(1 0 0) tetragonal RbKMgH4 surface in I4mm, film thickness 10.1 Å by LDA -> electron affinity 0.9 eV
trigonal PtPdTe3S in P3m1, two-dimensional crystal, 1-layer-thick film by r2SCAN+D3(BJ) (remark: doubtful: the average over energy may be far from the value at the Fermi level itself, and can even change the other way) -> near-Fermi-level density of states (DOS, window half-width ≈ 0.2 eV) 0.539 states/eV per atom
chalcopyrite AgInSe2, Ga-on-In substitution (Ga_In), site fraction 1/10 by LAK -> theoretical max. energy gap near E_F 0.786 eV, theoretical HOMO-LUMO gap 0.786 eV [expt.: undoped AgInSe2 (chalcopyrite, I-42d): band gap = 1.24 eV (direct)]
rhombohedral Al6As5Sb in R3, neutral missing As atom (v_As) (site 3 of 3), 48 atoms per supercell by r²SCAN -> average outward relaxation of the first-neighbor shell around the defect -0.046 Å, largest displacement magnitude among host-lattice atoms 1.047 Å
tetragonal PtPd4Au4 in I4/mmm by GGA-PBEsol -> near-Fermi-level density of states (DOS, window half-width ≈ 0.4 eV) 0.945 states/eV per atom
In3Al2As2Sb3 in R3m, Sn substituting for Sb (site 1 of 3), 16.7% Sn by LDA (remark: doubtful) -> total spin moment m_s of the cell 0.254 μB, largest atomic spin magnetic moment 0.131 μB
monoclinic La2Ni2Ga in C2/c, In-on-Ga substitution (In_Ga), site fraction 1/6 by PET-OMat-S (machine-learned potential) -> substitutional energy 0.3 eV
(0 1 0) monoclinic ScNbO4 surface in C2/c, film thickness 5.2 Å by r2SCAN+D3(BJ)-ATM (remark: doubtful: the cells may differ in a second way, such as a distortion that only some of them made, so their differences needn't come from the stated change) -> ionization energy 6.9 eV
monoclinic Sr3Al11 in C2/m, Tl-on-Al substitution (Tl_Al) (12-fold site), site fraction 1/22 by r²SCAN -> lattice parameter a 14.01 Å, unit-cell edge length b 10.44 Å, cell parameter along the c axis 4.503 Å, avg. dopant–NN distance (12 neighbors) 3.252 Å, relative change in volume per atom 2.227 %
(1 0 0) orthorhombic Cs2TlSb surface in Imm2, film thickness 9.2 Å by HSE -> electron affinity 0.9 eV
(1 1 0) triclinic CuV2O6 surface in P-1, film thickness 6.4 Å by r²SCAN -> surface energy per unit area 0.6 J/m^2
orthorhombic ZrV2Mn in Immm by PBEsol+DMFT -> maximum long-time d-shell magnetic moment in the paramagnetic phase 0.352 μB, largest unscreened (instantaneous) d-shell local moment 1.961 μB, quasiparticle mass enhancement 1.348
PdCu4Zn5 in P4/mmm, (110) surface, 6.3 Å film by r2SCAN+D3(BJ) (remark: doubtful: the cells may differ in a second way, such as a distortion that only some of them made, so their differences needn't come from the stated change) -> electron work function 4.7 eV
(1 0 1) tetragonal Hf2Co2Au surface in P4/mbm, film thickness 10.2 Å by GGA-PBEsol -> near-Fermi-level density of states (DOS, window half-width ≈ 0.2 eV) 0.800 states/eV per atom
monoclinic Zr2TaTe6 in C2/m by SCAN+rVV10 (remark: doubtful: it includes the strain energy of another functional's geometry) -> formation energy from the elements -0.7 eV/atom
CsHg2GaSe4, (001) film, about 9 Å thick (on the ordered crystal's own axes), with Zn for the outermost Hg by HISS -> theoretical smallest direct gap 3.068 eV